Computed values

- Ca2KLiO8P2 [P-3]: r2SCAN meta-GGA calculated least direct gap 6.73 eV
- CaPbTi2O6 [Pmm2]: HSE06 hybrid DFT calculated least direct gap 4.19 eV
- AgTeTl [Pnma]: HSE06 hybrid DFT calculated least direct gap 1.22 eV
- BaNiS2 [Cmcm]: HSE06 hybrid DFT calculated least direct gap 1.61 eV
- CsF4Sc [P4/mmm]: HSE06 hybrid DFT calculated least direct gap 8.42 eV
- AuRbS [Cmcm]: HSE06 hybrid DFT calculated least direct gap 3.15 eV
- As2CuLiSr2 [Pmmn]: HSE06 hybrid DFT calculated least direct gap 1.19 eV
- Rb2AgNbS4 [Fddd]: HSE06 hybrid DFT calculated least direct gap 3.15 eV
- Pd2ICl3 [P1]: HSE06 hybrid DFT calculated least direct gap 1.70 eV
- CsOH [Cmc21]: HSE06 hybrid DFT calculated least direct gap 5.43 eV
- F3H3KMg2Na [R-3m]: HSE06 hybrid DFT calculated least direct gap 5.84 eV
- SnTe5Zn [I-4]: HSE06 hybrid DFT calculated least direct gap 1.26 eV
- Be2CaN2 [P-3m1]: HSE06 hybrid DFT calculated least direct gap 4.25 eV, density 3.16 g/cm³, energy above competing phases 89 meV/atom
- IOY [P4/nmm]: HSE06 hybrid DFT calculated least direct gap 4.70 eV
- CuHfLiSSe2 [Cmcm]: HSE06 hybrid DFT calculated least direct gap 1.37 eV, calculated band gap with spin-orbit coupling 1.21 eV
- O3-type CrNaS2: HSE06 hybrid DFT calculated least direct gap 2.83 eV